First-principles data

Within r2SCAN+rVV10, SiO2(101) (I-42d) covered by SrSn(010) (Cmcm) is found to have a shortest distance across of 2.34 Å.

Within r2SCAN+rVV10, SnO2(100) (P4_2/mnm) covered by SrNbO3(100) (Pnma) is found to have a shortest distance across of 1.90 Å and an interface dipole of -3.74 eV.

Fm-3m NbN(100) on I-42m Ag2BaGeS4(001) was studied in r2SCAN+rVV10, where its shortest distance across equals 2.51 Å and its interface dipole equals -0.554 eV.

Within r2SCAN+rVV10, Ge(111) (Fd-3m) covered by HfTe5(010) (Cmcm) is found to have a shortest distance across of 2.55 Å and an interface dipole of -0.344 eV.